DFT results

HgHfCl6 (R-3) by PET-OMat-S (machine-learned potential) (remark: without LO-TO splitting) → highest phonon wavenumber at q = 0 (without LO–TO splitting) 326 1/cm
InAl3SbAs3 (P3m1), +3% (10-10) biaxial strain by hybrid DFT (HSE06) (remark: without LO-TO splitting) → highest phonon wavenumber at q = 0 (without LO–TO splitting) 355 1/cm